First-principles data

CuEu2O4 (space group I4/mmm, tetragonal) was studied in r2SCAN+U, where its calculated E_gap equals 0.5 eV. Experimentally, it has a band gap of 1.7 eV.

Li4MnCr3O8 (space group C2/m) was studied in HSE06 hybrid DFT, where its calculated E_gap equals 3.0 eV.

Within HSE06 hybrid DFT, PuNa2Se2S (space group C2/m, monoclinic) is found to have a calculated E_gap of 1.3 eV.

Within HSE06 hybrid DFT, SrVHTeO6 (space group P21/c) is found to have a calculated E_gap of 4.7 eV.

Tl2SrUBr8 (space group P-1) was studied in HSE06 hybrid DFT, where its calculated E_gap equals 2.7 eV.

Al2MnTeO8 (space group Cmmm, orthorhombic) was studied in HSE06 hybrid DFT, where its calculated E_gap equals 3.0 eV.

Mn2PrBaO5 (space group P4/mmm, tetragonal) was studied in HSE06 hybrid DFT (remark: 4f levels left out), where its calculated E_gap equals 0.0 eV.

ScYLa6 (space group P4/mmm, tetragonal) was studied in r2SCAN meta-GGA, where its calculated E_gap equals 0.0 eV.

Within HSE06 hybrid DFT, AsSe2 (space group P21, monoclinic) is found to have a calculated E_gap of 1.4 eV.

TlF5 (space group Cm, monoclinic) was studied in HSE06 hybrid DFT, where its calculated E_gap equals 4.6 eV.

Within r2SCAN meta-GGA, Gd2(C2O4)(HPO3)2·4H2O (space group P-1) is found to have a calculated E_gap of 4.3 eV.

CoNdH6 (space group R-3m, rhombohedral) was studied in HSE06 hybrid DFT (remark: 4f levels left out), where its calculated E_gap equals 2.7 eV.

MgEr2Ge2 (space group P4/mbm, tetragonal) was studied in HSE06 hybrid DFT (remark: 4f levels left out), where its calculated E_gap equals 0.0 eV.

VNbTa2 (space group P4/mmm, tetragonal) was studied in r2SCAN meta-GGA, where its calculated E_gap equals 0.0 eV.

C30H46 (space group P-1, triclinic) was studied in HSE06 hybrid DFT, where its calculated E_gap equals 5.3 eV.

Within HSE06 hybrid DFT, V2AuO6 (space group C2/c, monoclinic) is found to have a calculated E_gap of 1.4 eV.